Simulation summary

transition-state theory with Eckart tunneling on r2SCAN-D4//ωB97X-D3(BJ) gives Mo(NH2)Cl4 + NH3 → Mo(NH2)2Cl3 + HCl (gas-phase protonolysis) (remark: the same calculation in ωB97M-V missed its lab check on rates) a base-10 logarithm of the limiting high-pressure rate constant k_∞ in cm³ molecule⁻¹ s⁻¹ at 100 °C of -17.5, a base-10 logarithm of the limiting high-pressure rate constant k_∞ in cm³ molecule⁻¹ s⁻¹ at 200 °C of -16.7, a base-10 logarithm of the limiting high-pressure rate constant k_∞ in cm³ molecule⁻¹ s⁻¹ at 300 °C of -16.1 and a base-10 logarithm of the limiting high-pressure rate constant k_∞ in cm³ molecule⁻¹ s⁻¹ at 400 °C of -15.7.